{"formula": "KIn4Cl5", "sg": "Immm", "xc": "HSE", "total magnetic moment per atom [μ_B/atom]": 0.00}
{"formula": "Nb2Mn3Ir", "sg": "P63/mmc", "case": "(10-11) surface", "xc": "r²SCAN", "E_surf [J/m²]": 2.50}
{"formula": "La2Ni3", "sg": "Cmce", "xc": "r2SCAN+rVV10", "formation energy per atom [eV atom⁻¹]": -0.27}
{"formula": "AlSiPo", "sg": "R-3m", "xc": "r²SCAN", "formation energy per atom [eV atom⁻¹]": -0.14}